First-principles data

We ran RPA@PBEsol on γ′-tetracobalt nitride (remark: doubtful: it includes the strain energy of another functional's geometry) and found that its E_f is 0.11 eV per atom.
We ran HSE on Ni7Pd2 in P-62m (remark: doubtful: the cell isn't fully relaxed) and found that its E_f is -0.04 eV per atom.
When Sc4PtNi2Ga in R-3m is calculated with GGA-PBEsol, the E_f is -0.72 eV per atom.
When FeCu3Ni3 in I4mm is calculated with r²SCAN, the E_f is 0.04 eV per atom.
When AgLi2LaBi2 in P-3m1 is calculated with vdW-DF-C09, the E_f is -0.60 eV per atom.
We ran MACE-MPA-0 (machine-learned potential) on ordered Cd0.8Hg0.2S in R-3m and found that its E_f is -0.40 eV per atom.
When RuCo3Al4 in P4/mmm is calculated with HSE, the E_f is -0.59 eV per atom.
When LuPt2Al2 in P4/nmm is calculated with GGA-PBEsol, the E_f is -1.06 eV per atom.
We ran HSE on Pd2Ge3 in P6_3/mmc and found that its E_f is -0.33 eV per atom.
When NbVRu3Sn2 in R3m is calculated with mBEEF (remark: doubtful: it includes the strain energy of another functional's geometry), the E_f is -0.38 eV per atom.
We ran MACE-MPA-0 (machine-learned potential) on NiInGaTe4 in I-4 and found that its E_f is -0.27 eV per atom.
We ran GGA-PBEsol on Fe4Ga3Ge in P4/mmm and found that its E_f is -0.13 eV per atom.
We ran r²SCAN on Pb5MgSe6 in C2/m and found that its E_f is -0.79 eV per atom.
When IrRu6 in R-3m is calculated with GGA-PBEsol, the E_f is 0.08 eV per atom.
When TiPt3Li2 in Cmmm is calculated with r²SCAN, the E_f is -0.82 eV per atom.
When C2N2O in Cmce is calculated with GGA-PBEsol (remark: doubtful: it includes the strain energy of another functional's geometry), the E_f is 0.52 eV per atom.
When K2SnAs2 in Ibam is calculated with HSE (remark: doubtful: it includes the strain energy of another functional's geometry), the E_f is -0.48 eV per atom.
We ran r²SCAN on SrZn2O3 in Immm and found that its E_f is -2.09 eV per atom.
We ran r²SCAN on Sr3Ca3As4Bi2 in P-62m and found that its E_f is -1.16 eV per atom.
When TiPdNi2Ge2 in P4mm is calculated with optB86b-vdW (remark: doubtful: it includes the strain energy of another functional's geometry), the E_f is -0.45 eV per atom.
When BaTi2SnO6 in P4/mmm is calculated with r2SCAN+rVV10 (remark: doubtful: it includes the strain energy of another functional's geometry), the E_f is -3.00 eV per atom.
We ran HSE on TiRh2Al5 in P2/m and found that its E_f is -0.62 eV per atom.
We ran r²SCAN on Y2S2Te in I4/mmm and found that its E_f is -1.88 eV per atom.
When Ga2Al2B3N7 in Imm2 is calculated with vdW-DF-C09 (remark: doubtful: it includes the strain energy of another functional's geometry), the E_f is -1.14 eV per atom.
We ran SevenNet-0 (machine-learned potential) on CrVHfN3 in P3m1 and found that its E_f is -1.10 eV per atom.
When Hf2BiN in R3m is calculated with PET-OMAD-S (machine-learned potential), the E_f is -0.95 eV per atom.
We ran PBEsol+D3(BJ) on SbSnPS6 in R3 (remark: doubtful: it includes the strain energy of another functional's geometry) and found that its E_f is -0.30 eV per atom.
When TaMo3Se3Te5 in P3m1 is calculated with optB88-vdW (remark: doubtful: it includes the strain energy of another functional's geometry), the E_f is -0.34 eV per atom.
When Y5HfZn6 in Immm is calculated with r2SCAN+D3(BJ) (remark: doubtful: it includes the strain energy of another functional's geometry), the E_f is -0.34 eV per atom.
We ran GGA-PBEsol on Mg2Y3In in P-3m1 and found that its E_f is -0.29 eV per atom.
We ran r2SCAN+rVV10 on TiSn3SSe7 in Pm and found that its E_f is -0.65 eV per atom.
When Sr2Ca2Bi2Se in I4/mmm is calculated with PET-OMAD-S (machine-learned potential), the E_f is -1.18 eV per atom.